Simulation summary

compound; space group; system; theory; remark; HSE06 donor ionization energy [eV]; HSE06 energy separation between the deepest defect level and the nearest band edge [eV]
InGaN2; Pmc21; Hf on Ga's site; a hydrogen-like model (on r²SCAN's band mass); a hydrogen-like estimate; 0.01; 0.01
aluminum tungsten oxide Al2WO6; P-31m; Br atom occupying an O lattice site; the study of a defect in HSE06 (with r²SCAN's lattice and size correction); -; 0.80; 0.80
CdGa4P4S; R3m; Br on S's site; the study of a defect in HSE06 (with r²SCAN's lattice and size correction); -; 0.20; 0.20
Bi2W3O10(TeO3)2; C2/c; Zr atom occupying a Bi lattice site; the study of a defect in HSE06 (with r²SCAN's lattice and size correction); -; 0.82; 0.82